Computed values

Calculations on Ga₂H₂IBr₃ (P3m1, #156) with SG4 (remark: doubtful: it includes the strain energy of another functional's geometry) yield a formation enthalpy of -0.08 eV per atom. With r²SCAN+SOC, we obtain for V2In3 (C2/m) a formation enthalpy of 0.11 eV per atom. With r²SCAN, we obtain for W2Rh3Zn (P4/mmm) a formation enthalpy of -0.28 eV per atom. Calculations on MoVS₃Se (P3m1, #156) with SCAN+rVV10 yield a formation enthalpy of -0.97 eV per atom. With HSE, we obtain for Fr₂GeCl₄ (I4/mmm, #139) a formation enthalpy of -1.55 eV per atom. With PET-OMat-S (machine-learned potential), we obtain for MgGeN₂ (R3m, #160) (remark: doubtful: it includes the strain energy of another functional's geometry) a formation enthalpy of -0.42 eV per atom. Calculations on Ag₂AuCu₂ (Cm, #8) with rev-vdW-DF2 (remark: doubtful: it includes the strain energy of another functional's geometry) yield a formation enthalpy of 0.04 eV per atom. Calculations on CaYCu₂Ge₂ (P-3m1, #164) with r²SCAN (remark: doubtful: it relaxed to a cell whose proportions differ from the given one's by over 8%) yield a formation enthalpy of -0.65 eV per atom. Calculations on Sr2CuZnO4 (P4/mmm) with r²SCAN yield a formation enthalpy of -1.99 eV per atom. With DFT-LDA, we obtain for LiCaAs (P-6m2, #187) a formation enthalpy of -0.96 eV per atom. Calculations on Mg₂CdZnO₄ (R3m, #160) with r²SCAN-L yield a formation enthalpy of -2.09 eV per atom. With r²SCAN+SOC, we obtain for HgIn2PbBr4 (C2/m) a formation enthalpy of -0.82 eV per atom.